DFT results

* NiSi (nickel monosilicide) [Pmmn], Mn on the Si site, 1-in-16 replacement: DFT (PBEsol) density of states within about 0.4 eV of the Fermi level 0.290 states/eV per atom, spin polarisation near the Fermi level -11.45 %, net spin moment of the cell 3.93 μB, largest spin moment on one atom 3.238 μB
* lutetium copper oxide (LuCu2O4) [I4_1/a]: DFT (PBEsol) density of states within about 0.4 eV of the Fermi level 0.396 states/eV per atom, spin polarisation near the Fermi level 28.89 %, largest spin moment on one atom 0.244 μB
* Nb6WCN6 [P3m1]: DFT (PBEsol) density of states within about 0.4 eV of the Fermi level 0.170 states/eV per atom, shear modulus (Hill average) 233.4 GPa, Young's modulus (Hill average) 571.6 GPa, elastic constant C11 618.2 GPa, elastic constant C12 222.6 GPa, elastic constant C13 153.7 GPa
* strontium magnesium gallium germanide (SrMgGaGe2) [I-4m2], neutral antisite Mg on the Ga sublattice, 25-atom simulation cell: r2SCAN meta-GGA density of states within about 0.4 eV of the Fermi level 0.340 states/eV per atom